DFT results

compound	symmetry	system	functional	result
Sn(SO3)2	P21/c	N on O's site, site 4e at 0.37 0.65 0.58, in the growth that favours it most	r²SCAN with HSE06 band edges	formation energy ΔEf with the Fermi level at the center of the bandgap 2.90 eV
Ca3Al2N4	C2/c	C on N's site, site 8f at 0.12 0.32 0.02, in the growth that favours it most	r²SCAN with HSE06 band edges	formation energy ΔEf with the Fermi level at the center of the bandgap 1.44 eV
magnesium tetraphosphide	P21/c, no. 14	carbon dopant on a phosphorus site (CP), site 4e, (x, y, z) = (0.25, 0.21, 0.75), μ limit with the lowest defect E_form	r²SCAN with HSE06 band edges	formation energy ΔEf with the Fermi level at the center of the bandgap 2.10 eV
LiCe2Br6	C2/m, no. 12	-	r²SCAN+rVV10	site-resolved magnetic moment (Ce) 1.33 μ_B